Calculated properties

| compound | method | remark | incremental formation energy per atom of layer 1 vs. unstrained bulk metal (negative values indicate wetting) [eV] | formation energy per atom of monolayer 2 relative to the unstrained bulk metal [eV] | formation energy per atom of monolayer 3 relative to the unstrained bulk metal [eV] | Δγ for the first monolayer, bulk-metal reference [J/m^2] | mean adatom binding energy in the first ML, gas-phase atom reference (positive = bound) [eV] | energy change per atom on swapping the first monolayer with the substrate's outermost layer [eV] |
|---|---|---|---|---|---|---|---|---|
| fully strained (unrelaxed in-plane) epitaxial Re layer on Pt(110) | GGA-PBEsol | the same calculation in r2SCAN+rVV10 missed its lab check on wetting | 0.84 | 0.00 | -0.26 | 1.24 | 7.95 | -1.03 |
| fully strained (unrelaxed in-plane) epitaxial Ru layer on Mg(0001) | r2SCAN+rVV10 | this method missed its lab check on wetting | 2.16 | 0.47 | 0.94 | 3.97 | 4.51 | -1.31 |